Formula	Space group	System	Method	Remark	Result	measured
SbO$_2$Br	P4/mmm	-	r2SCAN	doubtful	density of states within about 0.2 eV of the Fermi level 0.325 states/eV per atom	-
B1 SiC	-	-	PBEsol	-	density of states within about 0.2 eV of the Fermi level 0.139 states/eV per atom; energy relative to the P3m1 structure 656.8 meV/atom	-
TaTiBa$_2$O$_6$	P4/mmm	+2.4% biaxial strain in the (100) plane	PBE	-	density of states within about 0.2 eV of the Fermi level 0.236 states/eV per atom	-
CdBe$_2$LiGe	P4/nmm	-	PBE	doubtful	density of states within about 0.2 eV of the Fermi level 0.363 states/eV per atom	-
PtNbSe$_4$	P2/m	-	vdW-DF-cx	-	density of states within about 0.2 eV of the Fermi level 0.601 states/eV per atom	-
Al$_2$CuIr	Cmme	-	PBE	-	density of states within about 0.2 eV of the Fermi level 0.080 states/eV per atom	-
CoTi	P-6m2	-	PBE	-	density of states within about 0.2 eV of the Fermi level 1.409 states/eV per atom; mean Fermi velocity 2.165 10⁵ m/s	-
Ag	Fm-3m	-	PBE	-	density of states within about 0.2 eV of the Fermi level 0.274 states/eV per atom; mean Fermi velocity 13.93 10⁵ m/s; shear modulus (Hill average) 27.49 GPa; Young's modulus (Hill average) 75.00 GPa; elastic constant C11 111.9 GPa; elastic constant C12 82.35 GPa	shear modulus 30.3 GPa (293 K, isotropic aggregate), Young's modulus 83 GPa (fcc), C11 119 GPa (single crystal), C12 89.4 GPa (single crystal)